Calculated properties

formula	system	theory	remark	result
CH$_2$CCH$_2$(ads) on HfN(100) with Hf/N termination	-	rev-vdW-DF2	-	shortest bond from adsorbate C to surface Hf 2.34 Å; longest C-H bond length within the adsorbate 1.11 Å; C-C bond length within the adsorbate 1.43 Å
Ru(EtCp)2 adsorbed on bare monoclinic HfO2(001)	intact molecule, surface coverage 0.95 nm^-2	r2SCAN+rVV10	partly dissociated, with a bond stretched by over 18%; the surface is metastable, as it has a lower form; a bond of the surface opens	shortest bond from adsorbate C to surface Hf 2.47 Å; shortest bond from adsorbate Ru to surface O 2.07 Å; largest change in Ru-C bond length on adsorption 1.671 Å; largest change in C-C bond length on adsorption -0.030 Å; largest change in C-H bond length on adsorption 0.012 Å